DFT results

crystal & symmetry & method & result \\
\hline
SrRuZnP & P4/nmm & HSEsol+SOC & computed bandgap energy 0.0 eV \\
BaMgAg & P4/nmm & r2SCAN & formation energy -0.2 eV per atom \\